First-principles data

crystal; symmetry; case; functional; average DOS within approximately ±0.2 eV of the Fermi level [states/eV per atom]
Ge3 Mo1 Ni2(110) surface; Pmc2_1, no. 26; 9.8 Å film; BEEF-vdW; 0.492